First-principles data

Cu2HgO4 (#2) was studied in r²SCAN, where its computed bandgap equals 0.27 eV.